Task: estimate the r2SCAN+rVV10 result for the reaction OctPO3H2 → C8H18O3P* + H* (by C-H scission; OctPO3H2 = octylphosphonic acid) on clean Cu(111) (1.48 nm² supercell) (remark: not checked against measurements).
Answer: reaction energy (from the separated reactants to the adsorbed products) -1.01 eV

Task: estimate the r2SCAN+rVV10 result for the reaction Ta(NMe2)5 → Ta(NMe2)4* + NMe2* (Ta(NMe2)5 = pentakis(dimethylamido)tantalum) at a full inhibitor layer of (dimethylamino)trimethylsilane (bound by SiMe3(NMe2) → SiC5H14N* + ½ H2; 1.9 per nm²) on clean Ru(0001) (1.57 nm² supercell) (remark: not checked against measurements; a product has no bond to the surface, and might desorb; the inhibitors move aside, over an unknown barrier).
Answer: reaction energy (from the separated reactants to the adsorbed products) 0.47 eV